Computed values

Formula	Theory	Band offset VBM(GaP) − VBM(LuNiSb) [eV]	Band offset CBM(GaP) − CBM(LuNiSb) [eV]
cubic GaP(110)/cubic LuNiSb(110) interface	r2SCAN+rVV10 with HSE06 band edges	-0.999	0.870